Calculated properties

Crystal & Space group & Case & Method & Remark & Result & measured \\
\hline
S & C2 & - & PBE+D3(BJ) & doubtful & lattice constant a 7.497 Å; length of lattice vector b 4.325 Å & - \\
ferroelectric LiNbO$_3$ & R3c, no. 161 & - & LDA & - & computed band gap 3.51 eV & optical gap 3.68 eV (direct, stoichiometric composition) \\
In$_4$PAs$_2$Sb & Pm, no. 6 & neutral $\mathrm{Sb_{In}}$ (next to 1 As, 1 P and 2 Sb), calculated in a cell of 32 atoms & PBE0 & doubtful: the step to a band edge, which was taken from another method's bands, may not hold here & computed HOMO-LUMO gap 0.000 eV & - \\
Sb$_2$Te$_3$(100) slab & Immm, no. 71 & 6.5 Å thick layer & r2SCAN & doubtful: it includes the strain energy of another functional's geometry & surface energy γ 0.19 J m-2 & - \\
YScCl$_2$ & P2/m, no. 10 & freestanding sheet, number of layers: 1 & LDA & - & workfunction 4.80 eV & - \\
ZrHfO$_4$(010) slab & P2$_1$/m, no. 11 & 6.9 Å thick layer & PBEsol & - & E$_{vac}$ − E$_{VBM}$ 6.87 eV & - \\
Pb3SSeTe & P3m1 & - & r2SCAN & doubtful & m$_h$* (harmonic average over directions) 0.119 m_0 & - \\
CdZn$_4$Te$_5$(11$\bar{2}$0) slab & R3m, no. 160 & 4.3 Å thick layer & PBEsol & - & E$_{vac}$ − E$_{VBM}$ 5.38 eV & - \\
ZrTiSiGe(010) slab & P2$_1$/m, no. 11 & 5.6 Å thick layer & PBE & - & workfunction 3.95 eV & - \\
In2GaAsSb2 & Imm2 & (010) surface, 19.9 Å film & r2SCAN & - & E$_{vac}$ − E$_{VBM}$ 4.64 eV & - \\
MoAs$_2$ & C2/m, no. 12 & - & LDA & - & D(E) averaged from about 0.2 eV below to about 0.2 eV above E$_F$ 0.373 states/eV per atom & - \\
TiGaCl$_6$ & R3, no. 146 & freestanding sheet, N = 2 layers & PBEsol & - & largest local spin magnetic moment μ$_{spin}$ 0.620 μ_B & - \\